crystal, space group, case, experimental value, functional, remark, result
monoclinic SiGe, Cm, at 0.5 GPa, -, Tersoff (force field), -, lowest zone-center optical phonon frequency (negative if imaginary) 142.9 1/cm
trigonal LaScO3 (lanthanum scandate), P3m1, on the lattice of LaYO3, -, SevenNet-l3i5 (machine-learned potential), without LO-TO splitting, highest optical phonon frequency at Γ 587 1/cm
monoclinic W3MoO12, Cm, at 2.5 GPa, -, HSE06@PBE, -, calculated min. direct gap 2.764 eV
orthorhombic AlNiZn, Imma, at 3 GPa, -, PBEsol, -, "lattice constant a 4.704 Å; lattice constant b 4.886 Å; cell length c 6.601 Å; crystal density 6.614 g cm⁻³; average nearest-neighbor distance 2.474 Å; ⟨d_NN⟩ (Al site, 16-fold coordination) 2.818 Å"
tetragonal Th3Al2, P4/mbm, -1.5% biaxial strain in the (001) plane, -, PET-MAD-S 1.6 (machine-learned potential), -, cell volume per atom 27.7 Å^3/atom
Heusler Ni2MnSn, Fm-3m, -, "saturation moment per atom = 1.05 μB (L21, spontaneous magnetisation at 4.2 or 5 K)", WC, -, net magnetization 1.01 Bohr magnetons per atom
orthorhombic SrSc2HfO6, Imm2, "+1.5% biaxial strain in the (001) plane, other dimensions held", -, PBEsol, -, calculated band gap 3.82 eV
fcc aluminum, -, +1% biaxial strain in the (001) plane, -, PBE, -, N(E) within ~0.2 eV of E_F 0.387 states/eV per atom; mean Fermi velocity ⟨v_F⟩ 15.11 10⁵ m/s; direction-averaged in-plane stress σ_ip (positive for tension) 1.784 GPa